Calculated properties

Within r2SCAN+rVV10, the reaction Si-N + H2S → Si-SH + H-N of one molecule with one Si-N bond in amorphous Si2N2O (at one 1.69 Å bond picked as typical, with the attacked Si bonded to 3 N and 1 O, and the leaving N to 3 Si at angles of 121° and 139° to the bond) (remark: a learned potential made the glass; other bonds change too; the attacked bond doesn't fully break) is found to have a transition-state ΔZPE with respect to the free molecule and the bare glass of 0.05 eV and a zero-point contribution to the energy of reaction (referenced to the isolated molecule and pristine glass) of 0.22 eV.

The reaction Ge-O + CH3OH → Ge-OCH3 + H-O of one molecule with one Ge-O bond in a-GeO2 (for one representative 1.74 Å Ge–O bond, attacked Ge coordinated by 4 O, leaving O by 2 Ge, Ge–O–Ge angle 126°) was studied in r2SCAN+rVV10 (remark: a learned potential made the glass; the highest of 2 saddles), where its transition-state ΔZPE with respect to the free molecule and the bare glass equals -0.03 eV.

The reaction Ga-O + NH3 → Ga-NH2 + H-O of one molecule with one Ga-O bond in a-InGaZnO4 (one scissile bond (1.91 Å, chosen for a low TS), attacked Ga center bound to 5 O, leaving-group O to 2 Ga and 1 In at 104° and 105° to the scissile bond) was studied in r2SCAN+rVV10 (remark: a learned potential made the glass; other bonds change too; rough, as the saddle's unstable mode wasn't resolved), where its transition-state ΔZPE with respect to the free molecule and the bare glass equals 0.10 eV.

Within r2SCAN+rVV10, the etch step (*O)SiF3 + HCl(g) → *OH + SiClF3(g) (HCl breaking the last Si-O back bond; once the site has reacted with 2 HF) on low-cristobalite SiO2(101) with 4.9 NH2 per square nanometre (1.63 nm² surface cell) (remark: the surface is metastable, as it has a lower form) is found to have a ZPE correction to the transition-state energy relative to the separated reactants of 0.04 eV and a zero-point energy correction to the reaction energy from separated reactants to separated products of 0.11 eV.

The reaction Se-Se + CH3OH → Se-OCH3 + H-Se of one molecule with one Se-Se bond in amorphous GeSe2 (at one 2.34 Å bond picked as typical, with the attacked Se bonded to 1 Se and 1 Ge, and the leaving Se to 1 Se and 1 Ge at an angle of 98° to the bond) was studied in r2SCAN+rVV10 (remark: a learned potential made the glass; other bonds change too; counted from a lower form of the glass), where its transition-state ΔZPE with respect to the free molecule and the bare glass equals -0.11 eV.